Computed values

Mo3Hf4K2Si3O24 in C2 by r2SCAN (remark: without LO-TO splitting) → highest zone-center phonon 1061 cm⁻¹